compound, system, functional, nearest N neighbour distance from the Al solute [Å], Bader charge of the Al solute [e], Voronoi polyhedral volume of the Al solute atom [Å^3]
Al substituting for Ti at the Σ5 (310)[001] symmetric tilt grain boundary in rock-salt TiN, "solute at its minimum-energy site, area per solute 0.57 nm²", DFT-r2SCAN, 1.97, 2.54, 8.7